First-principles data

TiAgAu (#107)
functional: rev-vdW-DF2
density of states within about 0.2 eV of the Fermi level: 0.611 states/eV per atom
mean Fermi velocity: 2.180 10⁵ m/s
spin polarisation near the Fermi level: 29.50 %
largest spin moment on one atom: 0.301 μB

LuAl (#221)
functional: PBEsol
density of states within about 0.2 eV of the Fermi level: 0.399 states/eV per atom
mean Fermi velocity: 6.518 10⁵ m/s
shear modulus (Hill average): 39.92 GPa
Young's modulus (Hill average): 101.4 GPa
elastic constant C11: 90.91 GPa
elastic constant C12: 64.53 GPa

TaNi₆Sn (#123), ε_biax = +1% in the (110) plane
functional: r²SCAN
density of states within about 0.2 eV of the Fermi level: 0.568 states/eV per atom
energy relative to the unstrained cell: 2.986 meV/atom
mean in-plane stress, positive in tension: 3.761 GPa

WRu₂Ag (#40)
functional: WC
density of states within about 0.2 eV of the Fermi level: 0.806 states/eV per atom